Simulation summary

- Zn at the Σ13 symmetric tilt grain boundary of fcc Cu with boundary plane (510) and tilt axis [001], Cu substitutional site, 1.2 Å off the boundary plane, 1 solute/0.98 nm²: r2SCAN meta-GGA (remark: this method missed its lab check) dopant or impurity segregation energy, bulk Cu substitutional site as zero (negative if trapped) -0.08 eV